First-principles data

Calculations on the (110) surface of Nb10C7 in C2/m (9.7 Å film) with GAM yield a density of states within about 0.2 eV of the Fermi level of 0.581 states/eV per atom.

Calculations on a neutral C interstitial in Hf3GaN2 in P63/mmc (48-atom cell) with DFT-HSE06 yield a density of states within about 0.4 eV of the Fermi level of 0.284 states/eV per atom.